DFT results

BaIr5La8 (space group C2/m) by DFT-r2SCAN → DOS at the Fermi level 0.73 per eV per atom
MoTa3W4 (space group P4/mmm) by DFT-r2SCAN → elastic modulus c11 434 GPa, elastic modulus c12 194 GPa, elastic modulus c13 183 GPa, elastic modulus c33 441 GPa, elastic modulus c44 96.5 GPa, elastic modulus c66 88.0 GPa
La2Au3Sn (space group Pmm2) by DFT-r2SCAN → PDOS(EF) of lanthanum 5d orbitals per eV per atom of La 0.86, PDOS(EF) of lanthanum 4f orbitals per eV per atom of La 0.11, PDOS(EF) of gold 5d orbitals per eV per atom of Au 0.054, PDOS(EF) of tin 5s orbitals per eV per atom of Sn 0.031, PDOS(EF) of tin 5p orbitals per eV per atom of Sn 0.47
CaSiZn (space group P63/mmc) by DFT-r2SCAN → volume 21.3 Å^3/atom
Cd6GeO8 (space group Fm-3m) by DFT-r2SCAN → conduction-band effective mass 0.20 m_0
AlPtTa (space group F-43m) by DFT-HSE06 → calculated band gap 1.21 eV
C16H12Ca3N2O16 (space group P-1) by r2SCAN+rVV10 → conduction-band effective mass 5.90 m_0
yttrium molybdate (space group P-421m) by DFT-r2SCAN → conduction-band effective mass 2.00 m_0